Calculated properties

We ran optPBE-vdW on CCoFe2Ga in P2/m, #10 and found that its average DOS within approximately ±0.4 eV of the Fermi level is 0.998 states/eV per atom, its degree of spin polarisation around E_F is -31.56 % and its maximum site-projected spin moment is 1.096 Bohr magnetons.
We ran rev-vdW-DF2 on a neutral lanthanum self-interstitial in CoH6LaSr in F-43m, #216 (periodic cell with 36 atoms) and found that its average DOS within approximately ±0.4 eV of the Fermi level is 0.386 states/eV per atom, its degree of spin polarisation around E_F is 0.67 % and its maximum site-projected spin moment is 0.853 Bohr magnetons.
When CGe3Si3Sn in Pm, #6 is calculated with r2SCAN+SOC, the average DOS within approximately ±0.4 eV of the Fermi level is 0.062 states/eV per atom.
When indium at the antimony position (next to 1 Au, 2 Pd and 1 Sb) in AuPd3Sb8 in R-3, #148 (substitution level 1/16) is calculated with hybrid DFT (HSE06), the average DOS within approximately ±0.4 eV of the Fermi level is 0.289 states/eV per atom.
When Ta substituting for Zr in Zr4NiCu in I422 (1 in 16) is calculated with HISS (remark: doubtful: the cells may differ in a second way, such as a distortion that only some of them made, so their differences needn't come from the stated change), the average DOS within approximately ±0.4 eV of the Fermi level is 0.788 states/eV per atom.
We ran PBEsol+U on europium at the barium position in AlAu6Ba2Mg in R-3m, #166 (substitution level 1/6) and found that its average DOS within approximately ±0.4 eV of the Fermi level is 0.405 states/eV per atom, its degree of spin polarisation around E_F is 0.72 %, its total spin magnetic moment of the cell is 7.107 Bohr magnetons and its maximum site-projected spin moment is 6.757 Bohr magnetons.
When tantalum at the yttrium position in Ir3NbY2 in P63/mmc, #194 (substitution level 1/12) is calculated with HSEsol, the average DOS within approximately ±0.4 eV of the Fermi level is 0.530 states/eV per atom.
When a neutral titanium monovacancy (site 1 of 2) in AlC4Ti8 in I4/m, #87 (periodic cell with 26 atoms) is calculated with DFT (r2SCAN), the average DOS within approximately ±0.4 eV of the Fermi level is 0.631 states/eV per atom.
When aluminum at the iridium position in CaIrO3 in Cmcm, #63 (substitution level 1/6) is calculated with hybrid DFT (HSE06), the average DOS within approximately ±0.4 eV of the Fermi level is 0.202 states/eV per atom.
We ran DFT (LDA) on thallium at the gallium position in CGaTi2 MAX phase in P63/mmc, #194 (substitution level 1/8) and found that its average DOS within approximately ±0.4 eV of the Fermi level is 0.393 states/eV per atom.
We ran HSE06+D3(BJ) on MoNb2Se8W in P-6m2, #187 and found that its average DOS within approximately ±0.4 eV of the Fermi level is 0.324 states/eV per atom.
We ran r2SCAN+SOC on a neutral nitrogen monovacancy (site 2 of 3) in C2Hf2N3Zr3 in Cm, #8 (periodic cell with 30 atoms) and found that its average DOS within approximately ±0.4 eV of the Fermi level is 0.262 states/eV per atom.